formula  space group  case  theory  result
Sn2Si3CGe4  R3m, No. 160  6 GPa  DFT (PBEsol)  calculated band gap 0.00 eV
Ga3P2N  Cc, No. 9  uniaxially strained by -2.4% along [010]  DFT (PBE)  calculated band gap 0.99 eV
BaMgPt6O8  Pm-3, No. 200  -  MACE-MPA-0 (machine-learned potential)  incompressibility 179 GPa
cubic perovskite CsCaBr3  -  -  HSE06 hybrid DFT  calculated band gap 5.59 eV